Calculated properties

crystal	theory	energy change for attachment to the step from the lower terrace, relative to the terrace site [eV]
a single Ag adatom at an A step (with a square microfacet) of Ir(111)	RPBE	-0.544